{"formula": "BaCu₂O₂", "sg": "I4₁/amd", "xc": "HSE06", "position of the strongest Raman peak (HSE06) [1/cm]": 485, "Raman scattering efficiency of the strongest peak above 50 cm⁻¹ (HSE06) [10⁻⁹ per cm and steradian]": 31.9, "sum of HSE06 scattering efficiencies of all Raman peaks above 50 cm⁻¹ excluding longitudinal optical phonons [10⁻⁹ per cm and steradian]": 63.8, "area of the most intense Raman band as a percentage of the total spectral area (HSE06) [%]": 50, "highest Γ-point phonon frequency without LO–TO splitting (HSE06) [1/cm]": 607}